Computed values

Fe2 Ru4 Y3(101) (P-1, triclinic)
functional: r²SCAN+rVV10
surface energy: 2.15 J/m2

Ti2Fe3Si (P63/mmc)
functional: r2SCAN meta-GGA
shear modulus: 113 GPa
Young's modulus: 274 GPa

Co2Ge (Pnma)
functional: r2SCAN meta-GGA
largest atomic moment: 1.20 μB
magnetisation: 0.58 T
size of the spin polarisation at Fermi level: 45 %
lead of parallel spins over the best other order: 5 meV per magnetic atom

Au1 Si1 (Pnma, orthorhombic)
functional: r2SCAN meta-GGA
volume: 18.8 Å³/atom

Co3 Pt3 Ti2 (Pmmm, orthorhombic)
functional: r2SCAN meta-GGA
largest atomic moment: 1.50 μB
magnetisation: 0.29 T
size of the spin polarisation at Fermi level: 84 %

As5 Re4 S4 (F-43m, cubic)
functional: r2SCAN meta-GGA
shear modulus: 60 GPa
Young's modulus: 150 GPa

Ba1 Mg1 O2 (P3121, trigonal), interstitial hydrogen atom (H_i)
functional: the study of a defect in DD-RSH-CAM (with r²SCAN's lattice and size correction)
defect's donor level by DD-RSH-CAM, below the conduction-band bottom: 1.98 eV
defect's acceptor level by DD-RSH-CAM, above the valence-band top: 4.39 eV
defect's deepest level by DD-RSH-CAM, from the nearer band edge: 1.98 eV
formation energy of interstitial H⁺ at the valence-band top, from H2 gas, by DD-RSH-CAM: -3.04 eV

Au1 Bi2 Ni1(10-11) (P-3m1, trigonal), NM calculation
functional: r2SCAN meta-GGA
work function: 4.36 eV